Within PBEsol, the (110) surface of MnFeNi2 [Pmmm] (4.0 Å film) (remark: not the ground state; doubtful: the cells may differ in a second way, such as a distortion that only some of them made, so their differences needn't come from the stated change) is found to have a density of states within about 0.2 eV of the Fermi energy of 0.908 states/eV per atom, a spin polarisation of the electronic states near the Fermi level of -54.64 % and a largest local spin magnetic moment μ$_{spin}$ of 3.515 μ_B.
Within HSE06, CoV$_8$ [I4/mmm, tetragonal] is found to have a density of states within about 0.2 eV of the Fermi energy of 0.730 states/eV per atom.
Within HSEsol, the Al$_2$MoTi (010) surface [Imm2, orthorhombic] (12.6 Å film) is found to have a density of states within about 0.2 eV of the Fermi energy of 0.487 states/eV per atom.
the Al$_3$Ga$_2$O$_8$ (100) surface [C2/m, monoclinic] (9.0 Å film) was studied in LDA, where its density of states within about 0.2 eV of the Fermi energy equals 0.622 states/eV per atom.
PdAl4Si [R-3m] was studied in PBEsol, where its density of states within about 0.2 eV of the Fermi energy equals 0.319 states/eV per atom.
Within PBEsol, a (100)-oriented film of PdYBC (about 9 Å thick (on the ordered crystal's own axes), with Rh for the outermost Pd) is found to have a density of states within about 0.2 eV of the Fermi energy of 0.317 states/eV per atom.
the In$_4$Rh$_5$Mn (110) surface [P4/mmm, tetragonal] (8.9 Å film) was studied in PBEsol, where its density of states within about 0.2 eV of the Fermi energy equals 0.700 states/eV per atom, its spin polarisation of the electronic states near the Fermi level equals 16.66 % and its largest local spin magnetic moment μ$_{spin}$ equals 3.816 μ_B.
Within PBEsol, the Ga$_3$IrMg$_3$Ge$_2$ (10$\bar{1}$0) surface [P$\bar{6}$2m, hexagonal] (11.8 Å film) (remark: doubtful) is found to have a density of states within about 0.2 eV of the Fermi energy of 0.356 states/eV per atom.
MgAgBi [P4/nmm] was studied in HSE06, where its density of states within about 0.2 eV of the Fermi energy equals 0.136 states/eV per atom.
Within HSEsol, the AlCuZr (10$\bar{1}$0) surface [P$\bar{6}$2m, hexagonal] (22.7 Å film) is found to have a density of states within about 0.2 eV of the Fermi energy of 0.454 states/eV per atom.
Within HSE06, the ordered YIn$_{0.2}$Al$_{0.8}$ (110) surface [P4/mmm, tetragonal] (5.1 Å film) is found to have a density of states within about 0.2 eV of the Fermi energy of 0.579 states/eV per atom.
Within LDA, the (100) surface of LaIrSbO [P4/nmm] (6.3 Å film) is found to have a density of states within about 0.2 eV of the Fermi energy of 0.527 states/eV per atom.
Within HSE06, GaPd$_2$SrSi [P4/nmm, tetragonal] is found to have a density of states within about 0.2 eV of the Fermi energy of 0.500 states/eV per atom.
Within HISS, the Bi$_2$In$_3$Ba (110) surface [C2/m, monoclinic] (15.9 Å film) is found to have a density of states within about 0.2 eV of the Fermi energy of 0.273 states/eV per atom.
A (100) film of TlCu3Se2 (about 14 Å thick, with Te for the outermost Se) was studied in PBEsol, where its density of states within about 0.2 eV of the Fermi energy equals 0.221 states/eV per atom.
the SnIrCa (100) surface [P4/nmm, tetragonal] (4.4 Å film) was studied in WC, where its density of states within about 0.2 eV of the Fermi energy equals 0.879 states/eV per atom.